Computed values

When Zr₄In₂N in I4₁/amd, tetragonal is calculated with r2SCAN, the resistivity at 300 K of a square wire 8 nm wide in r2SCAN, with any correction for spin-orbit coupling is 139.7 μΩ cm, the Drude lifetime of the electrons at 300 K in r2SCAN, with any correction for spin-orbit coupling is 10.9 fs, the phonon-limited resistivity at 77 K by Ziman's formula is 22.79 μΩ cm, the plasma energy in r2SCAN, with any correction for spin-orbit coupling is 1.91 eV, the rise of the phonon-limited resistivity with temperature at 300 K in r2SCAN, with any correction for spin-orbit coupling is 0.358 % per K and the ratio of the highest to the lowest resistivity by direction in r2SCAN, with any correction for spin-orbit coupling is 1.14.
We ran r2SCAN on ordered Hf₀.₅Zr₀.₅O₂ in I4̄m2, tetragonal (temperature: 300) and found that its lattice thermal conductivity in its best direction at 300 K by the Boltzmann equation in r2SCAN is 17.39 W/(m K), its mean lattice thermal conductivity with one isotope of each element at 300 K by the Boltzmann equation in r2SCAN is 13.99 W/(m K), its share of the heat-carrying phonons' scattering that is by four-phonon collisions at 300 K by the Boltzmann equation in r2SCAN is 10.5 %, its free path beyond which half of the heat is carried at 300 K by the Boltzmann equation in r2SCAN is 38.4 nm, its lattice thermal conductivity along a at 300 K by the Boltzmann equation in r2SCAN is 17.39 W/(m K) and its lattice thermal conductivity along b at 300 K by the Boltzmann equation in r2SCAN is 17.39 W/(m K).
We ran r²SCAN+rVV10 on a LuSbS₃(001) slab in Pnma, orthorhombic and found that its ionization potential is 6.17 eV.
When LuV(BO₃)₂ in R3̄, rhombohedral is calculated with r²SCAN+U, the bulk modulus is 180 GPa.
When Na₂Al₂GeSb in P4mm, tetragonal is calculated with r2SCAN, the least plasma energy over polarisations is 1.98 eV, the ratio of the second-greatest to the greatest of the three principal plasma energies is 1, the share of sunlight that a flat surface absorbs is 54 %, the transmittance of daylight through a film 10 nm thick is 44 %, the plasmonic quality −ε1/ε2 at 633 nm is 0.00 and the reflectance at 633 nm is 26 %.
When a PbSn₂PoTe₂(101) slab in Pnma, orthorhombic is calculated with r²SCAN+rVV10, the surface energy is 0.36 J/m2.
We ran HSE06 on zinc-blende ruthenium carbide and found that its calculated band gap is 1.30 eV.
When Ag₂BeSiO₄ in Pc, monoclinic is calculated with r2SCAN, the volume is 11.2 Å³/atom.
When L10 iron palladium in P4/mmm, tetragonal is calculated with r2SCAN, the shear modulus is 73 GPa and the Young's modulus is 193 GPa.
When AgZnAuSiTe₄ in I4̄, tetragonal (temperature: 300) is calculated with Boltzmann equation in PET-MAD, on a structure that the potential relaxed and DFT didn't, the mean width of the phonons, as a share of their frequency, at 300 K by the Boltzmann equation in a learned potential is 10.16 %.
We ran Boltzmann equation in r²SCAN+U on 2H-copper scandium oxide in P6₃/mmc, hexagonal (temperature: 300) and found that its mean width of the phonons, as a share of their frequency, at 300 K by the Boltzmann equation in r2SCAN+U is 1.30 % and its share of the lattice thermal conductivity that is tunnelling between modes at 300 K by the Boltzmann equation in r2SCAN+U is 0.84 %.
When AlSi₄C₄N in Cmc2₁, orthorhombic is calculated with HSE06, the calculated least direct gap is 3.76 eV.
We ran G₀W₀@r²SCAN on Cu₄Si in I4/m, tetragonal and found that its lifetime of electrons at 2 eV by G0W0 is 16.7 fs, its inelastic mean free path of electrons at 2 eV by G0W0 is 14.9 nm, its inelastic mean free path of electrons at 5 eV by G0W0 is 3.5 nm, its lifetime of holes at 2 eV by G0W0 is 22.0 fs and its inelastic mean free path of holes at 2 eV by G0W0 is 6.2 nm.
We ran r2SCAN on Sc₆C₂O₂N in C2/m, monoclinic and found that its shear modulus is 113 GPa and its Young's modulus is 272 GPa.
We ran r2SCAN on ordered Mg₀.₅Zn₀.₅Te in I4̄2d, tetragonal and found that its volume is 31.1 Å³/atom.
When kyanite (Al2SiO5) in P-1 (temperature: 300) is calculated with r2SCAN, the lattice thermal conductivity in its best direction at 300 K by the Boltzmann equation in r2SCAN is 26.75 W/(m K), the mean lattice thermal conductivity with one isotope of each element at 300 K by the Boltzmann equation in r2SCAN is 23.35 W/(m K), the share of the heat-carrying phonons' scattering that is by four-phonon collisions at 300 K by the Boltzmann equation in r2SCAN is 2.1 %, the free path beyond which half of the heat is carried at 300 K by the Boltzmann equation in r2SCAN is 86.8 nm, the lattice thermal conductivity along a at 300 K by the Boltzmann equation in r2SCAN is 21.54 W/(m K) and the lattice thermal conductivity along b at 300 K by the Boltzmann equation in r2SCAN is 24.16 W/(m K). In the lab, Al2SiO5 (P-1) shows a thermal conductivity of 14.18 W/(m K) (kyanite, 295 K).